Simulation summary

polar orthorhombic (Pca21) ZrO2 with La on 6.25% of the cation sites and H on 3.12% of the anion sites, stress-free, one quasi-random Zr30La2O62H2 cell, uniform polarization reversal through the tetragonal structure / HSE06 on r2SCAN+rVV10 geometries (remark: not checked against measurements) / ferroelectric switching energy barrier: 49.0 meV per formula unit
gas-phase protolysis TaH3Cp2 + CH3OH → TaH3(CH3O)Cp + CpH / ωB97X-D3(BJ) / entropy of reaction at 298 K and 1 bar: 43.0 J/(mol K) / ΔZPVE from reactants to products: -8.3 kJ mol⁻¹
a Si vacancy near the interface of HfO2/SiO2 on Si0.75Ge0.25(001) strained to Si, 1.6 Å into the Si0.75Ge0.25 from interface 4, the lower (001) face of Si0.75Ge0.25 against SiO2, at a site bonded to 4 Si / HSE06 (remark: one site in one model) / net spin polarization N↑ − N↓ in charge state -2: 0.00 Bohr magnetons / closest Si–Si distance across the vacancy at charge -2: 3.11 Å
HfZrO4 (hafnium zirconate) (space group Pc), C-W pair (CO–WHf), polar orthorhombic phase, Hf and Zr in alternate (001) planes, charge -1, spin 1/2, on the O site with 1 Hf and 2 Zr at a mean 2.11 Å, about C1 symmetry, nucleus: Zr with 7 O at 2.04 to 2.24 Å, 3.41 Å from the atom with the most spin / DD-PBE0 on HSE06 geometries (remark: hardly checked against measurements for such a metal; the isotropic part lacks core polarization) / ⁹¹Zr dipolar hyperfine term T (A∥ = a_iso + 2T): 0.61 MHz
gaseous Pt(CO)2(NCMe), name: (acetonitrile)dicarbonylplatinum / r2SCAN-D4//ωB97X-D3(BJ) (remark: not checked against measurements) / first vertical ionization energy: 8.94 eV / IE_ad (rearranged cation structure): 7.45 eV / EA (vertical): 0.38 eV / anion VDE (anion is a weakly bound complex of fragments): 1.65 eV
Mg-on-Ga substitutional defect near the amorphous HfO2/amorphous InGa3Zn2O8 heterointerface, 0.5 Å deep in the a-InGa3Zn2O8 layer measured from interface 2, bonded to 4 O / r²SCAN (remark: one site in one model; involves a charge at which the stack's own anions bond to each other; the same calculation in HSE06 missed its lab check) / thermodynamic transition level ε(+1/-1) relative to the valence band maximum of amorphous InGa3Zn2O8: 0.45 eV
a regular O atom near the interface of HfO2 on Si(001), 0.0 Å into the Si from interface 1, the upper (001) face of Si against HfO2, total charge +1, reaction: H in a bond of the channel → H on the interface's O / r2SCAN + harmonic transition-state theory (remark: one path at one site in one model; an end point may not be fully relaxed; the products have a lower arrangement; only H's modes are counted; no tunnelling; not checked against measurements) / reverse H/D kinetic isotope effect at 125 °C: 4.9 / reverse H/D kinetic isotope effect at 400 °C: 2.6
reaction cyclo[C(CH2)CCHCHCH]* → cyclo[CCCHCHCH]* + CH2* on Si-terminated ZrSi2(021) (axes c < a < b) / harmonic transition-state theory on rev-vdW-DF2 (remark: this method missed its lab check on barriers; the barrier may be far too high, as the path may not begin at the reactant's lowest pose) / log₁₀ of the forward rate constant kf (s⁻¹) at 200 °C: -0.5 / log₁₀ of the forward rate constant kf (s⁻¹) at 300 °C: 2.0 / log₁₀ of the forward rate constant kf (s⁻¹) at 400 °C: 3.8 / log10(k_rev/s⁻¹) at 300 °C, per site at unit coverages: 2.0
heavily doped AlP (F-43m) with 1.56% substitution of P by S ([S] = 3.8×10²⁰ cm⁻³), neutral dopants in a periodic supercell, undoped r2SCAN lattice parameters, without SOC / TASK on r2SCAN geometries (remark: not checked against measurements) / penetration of the Fermi level into the conduction band of the impurity-free host with as many electrons in a uniform positive background: 0.247 eV
C (carbon) (space group Fd-3m), substitutional Re atom (ReC), charge +1, spin 1, about Td symmetry, nucleus: C with 4 C at 1.51 to 1.56 Å, 2.59 Å from the atom with the most spin, mean of 12 alike / r2SCAN on HSE06 geometries (remark: in a test radical the isotropic part was over 25% off the all-electron value) / carbon-13 contact hyperfine coupling: 21.9 MHz / ¹³C anisotropic hyperfine parameter b (A∥ = a + 2b): 2.17 MHz
adsorbate-free Co (0001) facet, surface Co atom (bonded to 9 Co, and to Cl and W of the adsorbate; 0.2 Å above the adsorbate-free surface's top heavy atom; one of 3 alike) beside intact adsorbed WCl5, surface concentration Γ = 1.19 nm⁻² / r2SCAN+rVV10 / length of the shortest cobalt–cobalt bond: 2.44 Å / upper end of the Co–Co bond-length range: 2.52 Å / Co(surface)-Cl(adsorbate) bond distance: 2.32 Å / Co(surface)-W(adsorbate) bond distance: 2.82 Å
ring-opening reaction of cyclo[C(O)CCHCH2CHCCH2CH2]* to adsorbed CCHCH2CHCCH2CH2CO over Pt(111) / r2SCAN+rVV10//rev-vdW-DF2 (remark: not checked against measurements) / energy of reaction with all species adsorbed separately: -0.78 eV
the reaction SiCl4* → SiCl3* + Cl* on Si-terminated TaSi2(10-12) precovered with 11.8 Si per nm², 1.53 nm² cell / optB88-vdW//rev-vdW-DF2 (remark: the same calculation in rev-vdW-DF2 missed its lab check on clean surfaces' barriers; DFT didn't follow the whole path) / ETS − EIS, with the adsorbed reactant as initial state: 0.57 eV / apparent activation barrier, referenced to the gas-phase reactant: -0.04 eV
V_O near the a-SiO2/β-Ga2O3(-201) interface, 1.3 Å deep in the a-SiO2 layer measured from interface 2, bonded to 2 Si / HISS (remark: one site in one model; the same calculation in HSE06 missed its lab check) / effective correlation energy U_eff at charge state +1: -0.67 eV
reaction Rh(Cp)* → Rh* + (Cp)* on Rh(100) / rev-vdW-DF2 (remark: this method puts whole depositions too far uphill) / energy of reaction with all species adsorbed separately: -0.43 eV
cubic Y2O3 (space group Ia-3), Al on Y's site, charge -1, spin 1/2, on the Y site with 6 O at a mean 2.28 Å, about C1 symmetry, nucleus: Y with 6 O at 2.22 to 2.38 Å, 3.83 Å from the atom with the most spin / DD-PBE0 on HSE06 geometries / local spin population from Voronoi analysis: 0.097 electrons